Formula; System; Functional; Remark; Initial-state Bader charge of Ru (no core hole) [e]; Bader charge on Ru in the core-hole state, including the charge of the hole [e]
Ru(0001)-(2×2) with 0.25 ML of O in hcp sites; "surface Ru atom (bonded to 9 Ru, and to Sn of the adsorbate; 1.2 Å below the adsorbate-free surface's top heavy atom) beside intact adsorbed Sn(NMe2)4, adsorption density 0.99 nm⁻²"; r2SCAN on r2SCAN+rVV10 geometries; "at best metastable, as a reacted form is lower; a bond of the surface opens"; -0.13; -0.41